Computed values

WC-type NbN by PBEsol => minimum optical phonon frequency ω_min at the Γ point (imaginary modes negative) 526.6 cm-1
SnAuMgLi (F-43m), on the lattice of LiMgPdSn by PET-OMat-S (machine-learned potential) => minimum optical phonon frequency ω_min at the Γ point (imaginary modes negative) 117.8 cm-1
NbYB4 (Pmmm) by PET-OMAD-S (machine-learned potential) => minimum optical phonon frequency ω_min at the Γ point (imaginary modes negative) 208.8 cm-1
hcp Fe (P6_3/mmc), +3% uniaxial strain along [11-20], other dimensions held by PBE (remark: doubtful) => minimum optical phonon frequency ω_min at the Γ point (imaginary modes negative) 225.8 cm-1
ordered W0.8Mo0.2 (R-3m), -1% biaxial strain in the (0001) plane by PBEsol => minimum optical phonon frequency ω_min at the Γ point (imaginary modes negative) 165.4 cm-1
rocksalt LaSb, +2% biaxial strain in the (001) plane by PET-OMat-S (machine-learned potential) => minimum optical phonon frequency ω_min at the Γ point (imaginary modes negative) 90.40 cm-1
HgCaOS (P6_3mc) by LDA => minimum optical phonon frequency ω_min at the Γ point (imaginary modes negative) 18.34 cm-1
ordered Zr0.25Ti0.75Si (Pmmm) by PET-OMAD-S (machine-learned potential) => minimum optical phonon frequency ω_min at the Γ point (imaginary modes negative) -40.59 cm-1
CrPO2S2 (Cmmm) by MACE-MPA-0 (machine-learned potential) (remark: doubtful: it relaxed to a cell whose proportions differ from the given one's by over 8%) => minimum optical phonon frequency ω_min at the Γ point (imaginary modes negative) 96.76 cm-1
GeInSbS4 (I-4m2) by SevenNet-l3i5 (machine-learned potential) => minimum optical phonon frequency ω_min at the Γ point (imaginary modes negative) -191.5 cm-1
Zr4GeO10 (R-3m) by SevenNet-l3i5 (machine-learned potential) => minimum optical phonon frequency ω_min at the Γ point (imaginary modes negative) -183.4 cm-1
H2CdO2, sheet, -2% biaxial strain in its plane by r2SCAN => minimum optical phonon frequency ω_min at the Γ point (imaginary modes negative) 234.0 cm-1
LaZnKH6 (P3m1) by r2SCAN+D3(BJ)-ATM => minimum optical phonon frequency ω_min at the Γ point (imaginary modes negative) 112.4 cm-1, average electronic part of the relative permittivity 5.954
half-Heusler BiPtY, -2% uniaxial strain along [111] by PET-MAD-S 1.6+D3(BJ) (machine-learned potential) => minimum optical phonon frequency ω_min at the Γ point (imaginary modes negative) 114.0 cm-1
L21 Co2ZnGe by SevenNet-0 (machine-learned potential) => minimum optical phonon frequency ω_min at the Γ point (imaginary modes negative) 154.7 cm-1
TaLuO4 (P2/c) by r2SCAN => minimum optical phonon frequency ω_min at the Γ point (imaginary modes negative) 93.02 cm-1